Simulation summary

an O vacancy in a stack of monoclinic HfO2(010) between TiN(001) electrodes (9.9 Å from the electrode's outer plane at interface 2, in the monoclinic HfO2, at a site bonded to 3 Hf, 9.4×10¹³ per cm²) was studied in r2SCAN (remark: one site in one model), where its q at E_F of the electrode equals 0.00 e, its ΔN_Bader of the electrode due to the defect (positive for electrons gained) equals 0.01 and its shortest Hf–Hf interatomic distance across the vacancy equals 3.28 angstrom.